DFT results

formula, symmetry, functional, Cu quadrupolar coupling magnitude [MHz], maximum copper nuclear quadrupole resonance (NQR) frequency [MHz]
Zr6MnCu, I4/mmm, r2SCAN, 10.9, 5.47